{"compound": "ReTe2", "system": "neutral Te vacancy (site 3 of 4) in a sheet, 36-atom cell", "method": "HISS", "remark": "doubtful", "CBM depth below vacuum [eV]": 3.71}
{"compound": "Sr2Cu2OSeF2", "space_group": "P4mm", "method": "HSE06", "unit-cell edge length a [Å]": 3.871, "lattice parameter c [Å]": 8.630, "ρ [g/cm³]": 5.590, "mean NN distance [Å]": 2.386, "average distance from O to its 4 nearest neighbors [Å]": 2.283}
{"compound": "Mg3Y3PtCuZn", "space_group": "P3", "system": "neutral Pt_Mg, 27-atom supercell, referenced to the pure elements", "method": "HSE06", "remark": "doubtful: it includes the strain energy of another functional's geometry", "E_form [eV]": -1.54}
{"compound": "Hf2Zr2VS10", "space_group": "C2/m", "system": "Ti substituting for Zr, 1 in 4", "method": "r2SCAN+D3(BJ)", "calculated maximum bandgap in the neighbourhood of the Fermi energy [eV]": 0.324, "calculated gap between the highest occupied and lowest unoccupied levels [eV]": 0.324}
{"compound": "Zr2Ir2Cu2AlGa", "space_group": "P-4m2", "method": "PBEsol", "electronic DOS in a window of about ±0.4 eV centered on the Fermi energy [states/eV per atom]": 0.610, "ZrIrCuAl–ZrIrCuGa mixing energy (F-43m endmembers as reference) [meV atom⁻¹]": -1.183}
{"compound": "Fe2Co", "space_group": "P-6m2", "system": "(11-20) slab, 7.3 Å slab", "method": "EAM (force field)", "remark": "doubtful: the cells may differ in a second way, such as a distortion that only some of them made, so their differences needn't come from the stated change", "E_surf [J/m²]": 1.88}
{"compound": "MnCuZn6", "space_group": "P4/mmm", "method": "r2SCAN", "unit-cell edge length a [Å]": 3.924, "lattice parameter c [Å]": 7.027}
{"compound": "melilite-type Ba2CoGe2O7", "system": "neutral H_i, simulation box of 24 atoms", "method": "r2SCAN", "maximum displacement of a host atom from its unrelaxed position [Å]": 0.822}
{"compound": "Sc6IrO12", "space_group": "R-3", "method": "HISS", "remark": "doubtful", "CBM effective mass [m₀]": 3.57}
{"compound": "Mg2Cd2HgS5", "space_group": "Cm", "method": "r2SCAN", "calculated Eg (direct) [eV]": 1.775}
{"compound": "In2Ga2AlSb5", "space_group": "I-4m2", "method": "PET-OMat-S+D3(BJ) (machine-learned potential)", "stiffness matrix element C44 [GPa]": 30.61, "Voigt-Reuss-Hill Poisson ratio ν_VRH": 0.290, "empirically estimated Vickers hardness [GPa]": 3.376, "longitudinal wave velocity of the polycrystalline aggregate [km s⁻¹]": 3.765, "aggregate shear-wave velocity VS [km s⁻¹]": 2.046, "Debye temperature derived from elastic moduli [K]": 215.8}
{"compound": "Cu2Bi2O2SSe", "space_group": "P4mm", "system": "2D sheet, 1-layer-thick film", "method": "PBEsol+D3(BJ)", "remark": "doubtful: it includes the strain energy of another functional's geometry", "formation energy per atom [eV per atom]": -0.49}
{"compound": "keatite (silicon(IV) oxide)", "observed": "SiO2 (α): formation enthalpy -3.146 eV/atom (single crystal, 298.15 K, calorimetry)", "method": "r2SCAN+rVV10", "formation energy per atom [eV per atom]": -3.04}
{"compound": "In3GaP2Sb2", "space_group": "R3m", "system": "(11-20) surface, 4.3 Å film", "method": "HSE06", "calculated energy band gap [eV]": 2.03}
{"compound": "Hf8Al", "space_group": "I4/mmm", "system": "(100) slab, 9.4 Å slab", "method": "r2SCAN", "E_vac − EF [eV]": 3.43}
{"compound": "MgHg3S3Se", "space_group": "R3m", "system": "(11-20) slab, 8.3 Å slab", "method": "r2SCAN+rVV10", "remark": "doubtful: it includes the strain energy of another functional's geometry", "E_surf [J/m²]": 0.39}
{"compound": "Co2Zn2Ga", "space_group": "P4/mbm", "system": "(100) slab, 11.8 Å slab", "method": "PBEsol", "electronic DOS in a window of about ±0.2 eV centered on the Fermi energy [states/eV per atom]": 0.598, "spin polarisation in the vicinity of the Fermi level [%]": -33.94, "largest single-site spin moment (m_max) [Bohr magnetons]": 1.228}
{"compound": "SnS2", "space_group": "R-3m", "system": "Ge substituting for Sn (site 1 of 2), 1 in 12", "method": "r2SCAN+rVV10", "unit-cell edge length a [Å]": 3.643, "lattice parameter c [Å]": 53.63, "avg. dopant–NN distance (6 neighbors) [Å]": 2.460, "relative variation of the volume per atom [%]": -1.146}
{"compound": "Mg7NiO8", "space_group": "P4/mmm", "system": "neutral V_Mg (site 1 of 4), simulation box of 32 atoms", "method": "r2SCAN+rVV10", "total spin magnetic moment of the cell [Bohr magnetons]": 2, "largest single-site spin moment (m_max) [Bohr magnetons]": 1.195}
{"compound": "wurtz-stannite Ag2CdSiS4", "system": "Bi_Cd, 1/4 substitution", "method": "PBEsol", "total spin magnetic moment of the cell [Bohr magnetons]": 1, "largest single-site spin moment (m_max) [Bohr magnetons]": 0.286}
{"compound": "Sr2Ca2Pt2Pd", "space_group": "R3m", "method": "HSE06", "electronic DOS in a window of about ±0.4 eV centered on the Fermi energy [states/eV per atom]": 0.271, "G_Hill [GPa]": 20.85, "Young's modulus (Voigt–Reuss–Hill average) [GPa]": 54.29, "highest zone-center phonon frequency of the computed cell [cm⁻¹]": 180.4, "Ca4Pt2Pd–Sr4Pt2Pd mixing energy (R-3m endmembers as reference) [meV atom⁻¹]": 23.17, "Voigt-Reuss-Hill Poisson ratio ν_VRH": 0.302}
{"compound": "Mg7TiH16", "space_group": "Fm-3m", "system": "neutral Mg vacancy (site 1 of 2), 24-atom cell, from the pure elements", "method": "HSE06", "remark": "doubtful: it includes the strain energy of another functional's geometry", "E_form [eV]": 2.24}
{"compound": "HfAgZn", "system": "(11-20) film, about 9 Å thick, with Mg for the outermost Ag", "method": "BEEF-vdW", "E_vac − EF [eV]": 4.51}
{"compound": "Ag3Cu2Al5", "space_group": "Cm", "method": "HSE06", "electronic DOS in a window of about ±0.4 eV centered on the Fermi energy [states/eV per atom]": 0.217}